Simulation summary

According to MACE-MPA-0 (machine-learned potential), CoRuSn$_{4}$ [No. 123] has a softest optical mode frequency at q = 0 (negative if unstable) of 63.50 cm⁻¹.
According to PET-OMat-S (machine-learned potential), ordered Ga$_{0.5}$Al$_{0.5}$N [No. 26] has a softest optical mode frequency at q = 0 (negative if unstable) of 142.2 cm⁻¹.
According to r2SCAN+D3(BJ), ordered W$_{0.5}$Mo$_{0.5}$S$_{1.25}$Se$_{0.75}$ [No. 156] (under biaxial strain of +3.6% in the (0001) plane, other dimensions fixed) has a softest optical mode frequency at q = 0 (negative if unstable) of 15.37 cm⁻¹.
According to DFT-LDA, LiAsO2 [R-3m] has a softest optical mode frequency at q = 0 (negative if unstable) of -214.7 cm⁻¹.
At the DFT-LDA level, L10 iron platinum [No. 123] shows a softest optical mode frequency at q = 0 (negative if unstable) of 169.5 cm⁻¹.
At the MACE-MPA-0 (machine-learned potential) level, ordered Ta$_{0.5}$Nb$_{0.5}$C [No. 123] shows a softest optical mode frequency at q = 0 (negative if unstable) of 139.9 cm⁻¹.
At the Stillinger-Weber (force field) level, CdZnS2 [P-4m2] (-4.5% uniaxial strain along [100]) shows a softest optical mode frequency at q = 0 (negative if unstable) of 130.2 cm⁻¹.
At the PW91 level, ordered Na$_{0.75}$Li$_{0.25}$Br [No. 215] shows a softest optical mode frequency at q = 0 (negative if unstable) of -34.68 cm⁻¹.